Simulation summary

[DFT-PBEsol] tetragonal BaTi₂SnO₆ (barium titanium tin oxide) (P4/mmm): ΔHf = -2.75 eV atom⁻¹
[DFT-PBEsol] orthorhombic NaLiTa₂S₆ (sodium lithium tantalum sulfide) (Cmmm): ΔHf = -0.93 eV atom⁻¹